DFT results

Formula; Symmetry; Case; Method; Remark; Result
WMo; Cmme; (010) surface, 4.5 Å film; r²SCAN; -; D(E) averaged from about 0.2 eV below to about 0.2 eV above E_F 0.950 states/eV per atom
Ti-W-Cu-Al compound Ti2WCu4Al; P2_1/m; (010) facet, 8.4 Å thin film; r²SCAN; -; D(E) averaged from about 0.2 eV below to about 0.2 eV above E_F 0.621 states/eV per atom
Sr-Pd-In compound Sr2PdIn2; C2/m; -; HSE06; -; D(E) averaged from about 0.2 eV below to about 0.2 eV above E_F 0.486 states/eV per atom
Nb-Pd compound NbPd2; I4/mmm; (110) facet, 9.4 Å thin film; r²SCAN+rVV10; -; D(E) averaged from about 0.2 eV below to about 0.2 eV above E_F 0.710 states/eV per atom
Co-Cu compound Co2Cu5; C2/m; -; HSE06; -; "D(E) averaged from about 0.2 eV below to about 0.2 eV above E_F 0.281 states/eV per atom; electron spin polarization in an energy window around E_F -21.26 %; maximum atom-resolved spin moment 2.056 μ_B"
AuAg6Zn2; C2/m; (110) surface, 11.4 Å film; vdW-DF2; -; D(E) averaged from about 0.2 eV below to about 0.2 eV above E_F 0.242 states/eV per atom
Ti4ZnGeC2 (11-20) surface; P-6m2; 7.6 Å thin film; GAM; -; D(E) averaged from about 0.2 eV below to about 0.2 eV above E_F 0.644 states/eV per atom
SrMgLaIn; F-43m; -; HSE06; -; "D(E) averaged from about 0.2 eV below to about 0.2 eV above E_F 0.522 states/eV per atom; Fermi velocity averaged over the Fermi surface 4.062 10⁵ m/s"
Pt-Pd compound PtPd3; I4/mmm; (100) facet, 5.8 Å thin film; PBEsol; -; D(E) averaged from about 0.2 eV below to about 0.2 eV above E_F 2.029 states/eV per atom
Hf-Pt-Ga compound Hf2PtGa2; C2/m; (100) facet, 9.0 Å thin film; r²SCAN+SOC; -; D(E) averaged from about 0.2 eV below to about 0.2 eV above E_F 0.688 states/eV per atom
Fe-Sn compound Fe5Sn; C2/m; -; HSE06; -; "D(E) averaged from about 0.2 eV below to about 0.2 eV above E_F 0.348 states/eV per atom; electron spin polarization in an energy window around E_F -35.50 %; maximum atom-resolved spin moment 3.049 μ_B"
Pd-Al compound Pd2Al; Pnma; (001) facet, 15.6 Å thin film; PBEsol; -; D(E) averaged from about 0.2 eV below to about 0.2 eV above E_F 0.419 states/eV per atom
magnesium silicide (001) surface; Pnma; 8.0 Å thin film; optB86b-vdW; -; D(E) averaged from about 0.2 eV below to about 0.2 eV above E_F 0.189 states/eV per atom
TiCoGe; Pnma; (100) surface, 9.2 Å film; r²SCAN+rVV10; -; D(E) averaged from about 0.2 eV below to about 0.2 eV above E_F 0.401 states/eV per atom
CaMgIn; Pnma; (001) surface, 13.1 Å film; HSE06; -; D(E) averaged from about 0.2 eV below to about 0.2 eV above E_F 0.609 states/eV per atom
VCo4Ga3; -; (100) film, about 8 Å thick ({110} on the underlying cubic axes); MVS; doubtful; "D(E) averaged from about 0.2 eV below to about 0.2 eV above E_F 0.786 states/eV per atom; electron spin polarization in an energy window around E_F -12.04 %; maximum atom-resolved spin moment 1.041 μ_B"
Sc-In-Al compound ScInAl; P-6m2; (11-20) facet, 11.6 Å thin film; PBEsol; -; D(E) averaged from about 0.2 eV below to about 0.2 eV above E_F 0.579 states/eV per atom
Rh-Pd compound RhPd5; P4/mmm; (110) facet, 3.9 Å thin film; TASK; doubtful; D(E) averaged from about 0.2 eV below to about 0.2 eV above E_F 1.840 states/eV per atom
Sc-Zr-Ru compound Sc5ZrRu6; Immm; (001) facet, 6.7 Å thin film; r²SCAN; -; D(E) averaged from about 0.2 eV below to about 0.2 eV above E_F 1.034 states/eV per atom
U-Ni-Sn compound UNi2Sn; Fm-3m; -; HSE06; -; "D(E) averaged from about 0.2 eV below to about 0.2 eV above E_F 0.326 states/eV per atom; Fermi velocity averaged over the Fermi surface 3.056 10⁵ m/s"
Co-Ag-Cu-Al compound Co2AgCu2Al5; Cm; (010) facet, 4.0 Å thin film; HSE06; -; D(E) averaged from about 0.2 eV below to about 0.2 eV above E_F 0.410 states/eV per atom
Y6Ru5Ag; Immm; (001) surface, 14.3 Å film; TASK; -; D(E) averaged from about 0.2 eV below to about 0.2 eV above E_F 0.696 states/eV per atom
L12 Mn3Sb; Pm-3m; (111) surface, 8.7 Å film; r²SCAN+rVV10; -; "D(E) averaged from about 0.2 eV below to about 0.2 eV above E_F 0.856 states/eV per atom; electron spin polarization in an energy window around E_F -60.93 %; maximum atom-resolved spin moment 4.144 μ_B"
Ta-Ni compound TaNi3; R-3m; (0001) facet, 12.8 Å thin film; PBEsol; -; D(E) averaged from about 0.2 eV below to about 0.2 eV above E_F 0.428 states/eV per atom
Pd-Cu-Ga compound PdCuGa; -; thin (100)-oriented layer, roughly 8 Å in thickness, outermost Cu sites occupied by Ag; PBEsol; doubtful; D(E) averaged from about 0.2 eV below to about 0.2 eV above E_F 0.470 states/eV per atom
RuO3; P6322; -; r²SCAN; -; D(E) averaged from about 0.2 eV below to about 0.2 eV above E_F 0.398 states/eV per atom
Mn-Rh-Co compound Mn4RhCo3; I4/mmm; (100) facet, 4.0 Å thin film; PBEsol; -; "D(E) averaged from about 0.2 eV below to about 0.2 eV above E_F 1.492 states/eV per atom; electron spin polarization in an energy window around E_F 48.92 %; maximum atom-resolved spin moment 3.117 μ_B"
Ca-Pd-Sn compound CaPd2Sn; Pmmn; (010) facet, 10.2 Å thin film; r²SCAN+D3(BJ); -; D(E) averaged from about 0.2 eV below to about 0.2 eV above E_F 0.420 states/eV per atom
Ti4Ni2P3 (titanium nickel phosphide); Amm2; (010) facet, 16.1 Å thin film; r²SCAN+rVV10; -; D(E) averaged from about 0.2 eV below to about 0.2 eV above E_F 0.585 states/eV per atom
La-Co compound La3Co; Pnma; (001) facet, 9.7 Å thin film; PBEsol; -; D(E) averaged from about 0.2 eV below to about 0.2 eV above E_F 1.397 states/eV per atom
Ru-Pt-Ni-Al compound RuPtNiAl3; P4mm; (110) facet, 4.3 Å thin film; HSE06; -; D(E) averaged from about 0.2 eV below to about 0.2 eV above E_F 0.537 states/eV per atom
Hf3P (hafnium phosphide); Cmcm; (010) facet, 5.1 Å thin film; HSE06; -; D(E) averaged from about 0.2 eV below to about 0.2 eV above E_F 0.817 states/eV per atom